Calculated properties

Sn₃PbS₄ (tin lead sulfide) [Pm3̄m] was studied in WC (remark: doubtful: it includes the strain energy of another functional's geometry), where its mixing enthalpy with respect to Fm3̄m PbS and Fm3̄m SnS equals 6.288 meV/atom. Within DFT (r2SCAN), SnPb₃S₄ (tin lead sulfide) [Pm3̄m] (remark: doubtful: the cell and its end members may not have kept one structure) is found to have a mixing enthalpy with respect to Fm3̄m PbS and Fm3̄m SnS of 6.013 meV/atom.